First-principles data

formula & system & method & remark & −E_ads, relative to the free atom (positive for stable adsorption) [eV] \\
\hline
lone Cu adatom on pristine Ge(100) (asymmetric dimers, p(2×2) periodicity) & unreacted adsorbed state & GGA-PBEsol & the same calculation in r2SCAN+rVV10 missed its lab check; an atom lies within the surface & 3.22 \\
isolated Mn adatom on W(110) & unreacted adsorbed state & RPBE & the same calculation in r2SCAN+rVV10 missed its lab check & 3.05 \\
isolated Ru adatom on NH-terminated TiN(111) (1 ML NH on the sites of the next N layer) & unreacted adsorbed state & GGA-PBEsol & the same calculation in r2SCAN+rVV10 missed its lab check; an idealized termination & 4.45 \\
isolated Ti adatom on Al(111) & unreacted adsorbed state & RPBE & the same calculation in r2SCAN+rVV10 missed its lab check & 2.97 \\
Co monomer on bare RuO₂(110) & unreacted adsorbed state & r²SCAN+rVV10 & this method missed its lab check; the slab's magnetism may be an artefact & 3.66 \\
single Ir atom adsorbed on monolayer 1T-SnS₂ & reacted surface configurations included & r²SCAN+rVV10 & this method missed its lab check; it reacts with the surface, and a lower structure may well be missing & 5.68 \\
a single Mo adatom on Si(100)-(2×1), with one NH2 and one H on each dimer, and every NH2 on the same side of the row & including any reaction with the surface & r²SCAN+rVV10 & this method missed its lab check; may include a change of the surface itself; an atom lies within the surface; it reacts with the surface, and a lower structure may well be missing & 3.20 \\
isolated Ag adatom on H-covered Ru(0001) (1 ML H, fcc sites) & unreacted adsorbed state & GGA-PBEsol & the same calculation in r2SCAN+rVV10 missed its lab check & 1.97 \\
Ir monomer on bare TaC(100) & unreacted adsorbed state & RPBE & the same calculation in r2SCAN+rVV10 missed its lab check & 4.99 \\
single Mo adatom on α-cristobalite SiO2(101) with 4.9 Si-CH3 per nm² & unreacted adsorbed state & r²SCAN+rVV10 & this method missed its lab check; rests on an intact structure that is metastable against reacting with the surface & 0.24 \\
W monomer on bare InP(110) & reacted surface configurations included & HSE06+D3(BJ)//r²SCAN+rVV10 & the same calculation in r2SCAN+rVV10 missed its lab check; it reacts with the surface, and a lower structure may well be missing & 5.01 \\
single Ta adatom on monolayer WS₂ & unreacted adsorbed state & r²SCAN+rVV10 & this method missed its lab check & 2.35 \\
In/W₂N(001) (single adatom, clean surface, tetragonal β-Mo₂N structure type) & unreacted adsorbed state & RPBE & the same calculation in r2SCAN+rVV10 missed its lab check; the surface is metastable, as it has a lower form & 2.50 \\
single Pt adatom on monolayer h-BN & unreacted adsorbed state & HSE06+D3(BJ)//r²SCAN+rVV10 & the same calculation in r2SCAN+rVV10 missed its lab check & 1.49 \\
a single Cu adatom on Rh(111) & unreacted with the surface & GGA-PBEsol & the same calculation in r2SCAN+rVV10 missed its lab check & 3.43 \\
isolated Ag adatom on Ta(110) & unreacted adsorbed state & GGA-PBEsol & the same calculation in r2SCAN+rVV10 missed its lab check & 3.35 \\
single Rh adatom on Si0.5Ge0.5(100)-(2×1), with one H on each dimer atom & reacted surface configurations included & rev-vdW-DF2 & the same calculation in r2SCAN+rVV10 missed its lab check; an atom lies within the surface; it reacts with the surface, and a lower structure may well be missing & 5.09 \\
isolated Pt adatom on clean β-Mo₂N(001) & unreacted adsorbed state & RPBE & the same calculation in r2SCAN+rVV10 missed its lab check & 5.13 \\
Ta monomer on bare MgO(100) & unreacted adsorbed state & rev-vdW-DF2 & the same calculation in r2SCAN+rVV10 missed its lab check & 1.90 \\
single Rh adatom on bare wurtzite ZnO(10-10) & unreacted adsorbed state & GGA-PBEsol & the same calculation in r2SCAN+rVV10 missed its lab check & 2.75 \\
single Mo adatom on monolayer WSe₂ & unreacted adsorbed state & rev-vdW-DF2 & the same calculation in r2SCAN+rVV10 missed its lab check & 0.85 \\
a single Ti adatom on monolayer MoS2 & unreacted with the surface & rev-vdW-DF2 & the same calculation in r2SCAN+rVV10 missed its lab check & 2.72 \\
adsorbed Bi monomer on clean HfO₂(1̄11) (monoclinic phase) & unreacted adsorbed state & HSE06+D3(BJ)//r²SCAN+rVV10 & the same calculation in r2SCAN+rVV10 missed its lab check & 1.17 \\
a single Ir adatom on bare WC(0001), ending in W & unreacted with the surface & RPBE & the same calculation in r2SCAN+rVV10 missed its lab check & 6.60 \\